sublimation Cu2(C7H12N3)2(s) → Cu2(C7H12N3)2(g) (C7H12N3 has SMILES C1CN=C2[N-]CCCN2C1), crystal of discrete molecules packed in P21/c, 2 f.u. in the primitive cell by rev-vdW-DF2 (remark: this method missed its lab check on differences between like compounds; probably too high, as the crystal has no thermal expansion or disorder; a very soft mode may overstate the entropy and pressure) -> sublimation entropy at 298 K and 1 bar 240 J/(mol K)
bare m-WO₃(001) surface, ordered monolayer of the thiol C11H24OS (R-SH → RS* + H*, R = 11-hydroxyundecyl, H* on a surface anion), 1-molecule cell, 1.84 molecules/nm² by optB88-vdW on rev-vdW-DF2 geometries (remark: this kind of calculation missed its lab check; such changes were mostly too negative; protons moved, so the layer isn't quite the equation's product) -> change in work function on coating (the step in the vacuum level, with no band bending) -1.59 eV
dissociation of adsorbed SiH₂N(CH₃)₂ into adsorbed SiHN(CH₃)₂ and H on Mo(321) by optB88-vdW//rev-vdW-DF2 (remark: not checked against measurements) -> reaction energy (each species adsorbed separately) -0.52 eV
beta-Si3N4 (P63/m), Sb on N's site, charge -1, spin 1/2, on the N site with 3 Si at a mean 1.74 Å, about Cs symmetry, nucleus: Sb with 3 Si at 2.36 to 2.39 Å, part of the defect, 2.36 Å from the atom with the most spin by PBEsol on HSE06 geometries (remark: this charge is never the stable one; the isotropic part lacks core polarization; in a test radical the isotropic part was over 25% off the all-electron value) -> isotropic ¹²¹Sb hyperfine coupling a -29.1 MHz, axial ¹²¹Sb hyperfine coupling b (A∥ = a + 2b) -1.98 MHz
vacant O site near the interface of the HfO₂/SiO₂ stack on the (001) face of Si, 4.5 Å into the amorphous HfO2 from interface 2, the first interface of SiO2 with HfO2, at a site bonded to 3 Hf, Fermi level at the VBM of Si, against O2 molecules by HISS (remark: one site in one model; a nearby site is lower; a lower state of another sort isn't counted; not converged with the cell's size; not checked against measurements) -> formation energy (charge +1) 5.33 eV
amorphous In-Ga oxide (In:Ga = 3:1), O atom (bonded to 3 In; 3.35 Å from the defect) at an O vacancy holding two H (charge +2; as one H on metal and a hydroxyl; the missing O was bonded to 2 In and 2 Ga; nearest metals Ga at 2.0 Å, In at 2.2 Å, Ga at 2.2 Å, In at 2.7 Å and Ga at 3.4 Å) by HSE06 on r2SCAN geometries (remark: such values missed their lab check; a learned potential made the glass) -> quadrupole coupling C_Q of ¹⁷O 3.44 MHz
bixbyite In2O3 (Ia-3), Au on In's site, on the 8a site with 6 O neighbours at a mean 2.18 Å by HSE (remark: this charge state isn't settled) -> distance from the Au atom to its nearest neighbour, O (charge +2) 2.01 Å, displacement of the Au atom from the lattice site (charge +2) 0.01 Å, distance from the Au atom to its nearest neighbour, O (charge +1) 2.03 Å, displacement of the Au atom from the lattice site (charge +1) 0.00 Å, distance from the Au atom to its nearest neighbour, O (charge 0) 2.03 Å, displacement of the Au atom from the lattice site (charge 0) 0.00 Å
indium gallium zinc oxide (InGaZnO₄) (P2/m), Al–vacancy defect pair (AlGa–VZn), row-ordered Ga/Zn, charge state -2 by r²SCAN (remark: such values missed their lab check) -> initial-state O 1s binding-energy shift from the perfect crystal (one atom 3.4 Å from the defect's centre) -0.80 eV, initial-state O 1s binding-energy shift from the perfect crystal (one atom 3.6 Å from the defect's centre) -1.38 eV
amorphous Al₂O₃ surface with an OH density of 7.2 nm⁻², reaction O-H* + HfCl4 → O-HfCl3* + HCl, lateral cell area 1.11 nm², under 10 Pa of gas by transition-state theory on r2SCAN+rVV10 (remark: this method missed its lab check on sticking probabilities; includes a surface proton's move; one patch of a glass that a learned potential made; other bonds change too; the saddle may be that of another motion; the slab has a lower form) -> log10 of the net rate per site in s⁻¹, ignoring competing reactions (150 °C) 3.6, log10 of the net rate per site in s⁻¹, ignoring competing reactions (250 °C) 4.1, log10 of the net rate per site in s⁻¹, ignoring competing reactions (350 °C) 4.1, log10 of the net rate per site in s⁻¹, ignoring competing reactions (450 °C) 4.0
amorphous oxide with a metal composition of In:Ga:Zn = 2:1:2, O atom (bonded to 1 In, 1 Ga and 2 Zn; 3.89 Å from the defect) at an O vacancy (charge 0; the missing O was bonded to 2 Ga and 1 Zn; nearest metals Ga at 1.4 Å, Ga at 1.7 Å, Zn at 2.0 Å, Zn at 3.0 Å and In at 3.2 Å) by HSE06 on r2SCAN geometries (remark: such values missed their lab check; a learned potential made the glass) -> quadrupole coupling C_Q of ¹⁷O 3.67 MHz
reaction Ru(chd)(CO)3* → Ru(chd)(CO)2* + CO* on Ru/Si-terminated CsCl-type RuSi(110) precovered with 12.9 Si per nm², 1.7 nm² cell, chd: 1,3-cyclohexadiene by harmonic transition-state theory on optB88-vdW//rev-vdW-DF2 (remark: the same calculation in rev-vdW-DF2 missed its lab check on clean surfaces' barriers; may be too fast, as any rise to the separated fragments isn't counted) -> log10 of the forward rate constant in s⁻¹ (200 °C) 0.5, log10 of the forward rate constant in s⁻¹ (300 °C) 2.3, log10 of the forward rate constant in s⁻¹ (400 °C) 3.7, log10 of the reaction probability per collision from the gas (300 °C) -7.9
gallium and fluorine co-doped monoclinic ZrO₂ (P21/c) with cation-site and anion-site dopant fractions of 6.25% and 3.12% respectively, zero pressure, one Zr₃₀Ga₂O₆₂F₂ SQS by r²SCAN -> mean static permittivity (at fixed strain) 19.5, lowest principal static permittivity (at fixed strain) 16.3, middle principal static permittivity (at fixed strain) 20.7, highest principal static permittivity (at fixed strain) 21.5